{"compound": "gas-phase dissociative ionization e⁻ + Ga(O)Me → GaMe⁺ + O + 2 e⁻", "method": "ωB97M-V//ωB97X-D3(BJ)", "remark": "not checked against measurements", "minimum energy thermochemically required for the reaction at 0 K [eV]": 12.04}